First-principles data

We ran DFT-PBEsol on rhombohedral PbMgSeTe (R3m) and found that its ρ is 6.755 g/cm^3, its nearest-neighbor distance averaged over all atoms is 2.909 angstrom, its lattice constant a is 4.214 angstrom, its lattice parameter c is 21.00 angstrom and its average Mg-site bond length (6 nearest neighbors) is 2.882 angstrom. We ran DFT-r2SCAN on cubic W2MoCr (Fm-3m) and found that its ρ is 14.48 g/cm^3, its nearest-neighbor distance averaged over all atoms is 2.678 angstrom, its lattice constant a is 6.184 angstrom and its average W-site bond length (8 nearest neighbors) is 2.678 angstrom. When monoclinic ordered BeGeP1.5Sb0.5 (C2) is calculated with DFT-HSE06, the ρ is 4.108 g/cm^3, the nearest-neighbor distance averaged over all atoms is 2.242 angstrom, the lattice constant a is 11.94 angstrom, the b is 5.344 angstrom, the lattice parameter c is 5.348 angstrom and the lattice angle β of the conventional cell is 116.5 °. We ran DFT-r2SCAN on trigonal In4NAs2P (P3m1) and found that its ρ is 5.574 g/cm^3, its nearest-neighbor distance averaged over all atoms is 2.439 angstrom, its lattice constant a is 4.089 angstrom, its lattice parameter c is 13.46 angstrom and its average P-site bond length (4 nearest neighbors) is 2.533 angstrom. We ran DFT-r2SCAN on trigonal TaMo2Si2C5 (P3m1) and found that its ρ is 6.735 g/cm^3, its nearest-neighbor distance averaged over all atoms is 1.959 angstrom, its lattice constant a is 3.183 angstrom, its lattice parameter c is 13.75 angstrom and its average Ta-site bond length (4 nearest neighbors) is 2.060 angstrom. When monoclinic BaYAuTe3 (P21/m) is calculated with DFT-PBEsol, the ρ is 7.039 g/cm^3, the nearest-neighbor distance averaged over all atoms is 2.979 angstrom, the lattice constant a is 8.964 angstrom, the b is 4.410 angstrom, the lattice angle β of the conventional cell is 105.3 ° and the average Y-site bond length (6 nearest neighbors) is 3.052 angstrom. When orthorhombic AgCu2In (Ama2) is calculated with DFT-r2SCAN, the ρ is 9.411 g/cm^3, the nearest-neighbor distance averaged over all atoms is 2.651 angstrom, the lattice constant a is 4.478 angstrom, the b is 9.865 angstrom, the lattice parameter c is 5.588 angstrom and the average In-site bond length (12 nearest neighbors) is 2.818 angstrom. We ran DFT-r2SCAN on In2Ga3N3Bi2 (R3m) and found that its ρ is 7.787 g/cm^3, its nearest-neighbor distance averaged over all atoms is 2.299 angstrom, its lattice constant a is 3.297 angstrom, its lattice parameter c is 61.06 angstrom and its average N-site bond length (4 nearest neighbors) is 2.032 angstrom. When orthorhombic Cu3Al5 (Cmm2) is calculated with DFT-r2SCAN, the ρ is 4.846 g/cm^3, the nearest-neighbor distance averaged over all atoms is 2.612 angstrom, the lattice constant a is 5.433 angstrom, the b is 7.508 angstrom, the lattice parameter c is 5.469 angstrom and the average Cu-site bond length (12 nearest neighbors) is 2.687 angstrom. When LuInOSe2 (P4/nmm) is calculated with DFT-PBEsol, the ρ is 7.616 g/cm^3, the nearest-neighbor distance averaged over all atoms is 2.450 angstrom, the lattice constant a is 3.874 angstrom, the lattice parameter c is 13.48 angstrom and the average Lu-site bond length (4 nearest neighbors) is 2.210 angstrom. When tetragonal Al2Co (P4/mmm) is calculated with DFT-r2SCAN, the ρ is 4.274 g/cm^3, the nearest-neighbor distance averaged over all atoms is 2.429 angstrom, the lattice constant a is 4.086 angstrom, the lattice parameter c is 2.628 angstrom and the average Co-site bond length (10 nearest neighbors) is 2.469 angstrom. When tetragonal ordered Zn0.5Hg0.5S (I-42d) is calculated with DFT-HSE06, the ρ is 6.034 g/cm^3, the nearest-neighbor distance averaged over all atoms is 2.406 angstrom, the lattice constant a is 5.688 angstrom, the lattice parameter c is 11.23 angstrom and the average distance from Zn to its 4 nearest neighbors is 2.356 angstrom. When orthorhombic WRu (Pmma) is calculated with DFT-r2SCAN, the ρ is 16.07 g/cm^3, the nearest-neighbor distance averaged over all atoms is 2.680 angstrom, the lattice constant a is 4.401 angstrom, the b is 2.828 angstrom, the lattice parameter c is 4.731 angstrom and the average Ru-site bond length (12 nearest neighbors) is 2.755 angstrom. When trigonal SiAsH (P3m1) is calculated with r2SCAN+D3(BJ), the ρ is 3.016 g/cm^3, the nearest-neighbor distance averaged over all atoms is 1.775 angstrom, the lattice constant a is 3.653 angstrom, the lattice parameter c is 4.955 angstrom and the average As-site bond length (3 nearest neighbors) is 2.359 angstrom. When Na2SnMg2Te4 (C2/m) is calculated with DFT-r2SCAN, the ρ is 4.120 g/cm^3, the nearest-neighbor distance averaged over all atoms is 2.897 angstrom, the lattice constant a is 17.00 angstrom, the b is 4.484 angstrom, the lattice parameter c is 8.685 angstrom and the lattice angle β of the conventional cell is 118.2 °. When hexagonal MgRhAl (P-62m) is calculated with DFT-PBEsol, the ρ is 5.318 g/cm^3, the nearest-neighbor distance averaged over all atoms is 2.566 angstrom, the lattice constant a is 6.477 angstrom, the lattice parameter c is 3.976 angstrom and the average Al-site bond length (12 nearest neighbors) is 2.824 angstrom.